{"compound": "BaFe12O19", "space_group": "P63mc", "method": "HSE06", "computed minimum direct band gap [eV]": 2.97}
{"compound": "RbNaCoMnSe3", "space_group": "P-1", "method": "r2SCAN", "computed minimum direct band gap [eV]": 1.18}
{"compound": "Ni10Co7Fe6Si7O40", "space_group": "P1", "method": "HSE06", "computed minimum direct band gap [eV]": 1.80}
{"compound": "NaLiTi2H2F12", "space_group": "P1", "method": "r2SCAN0", "computed minimum direct band gap [eV]": 7.97, "crystal density [g/cc]": 2.54, "energy relative to competing phases [meV atom⁻¹]": 45}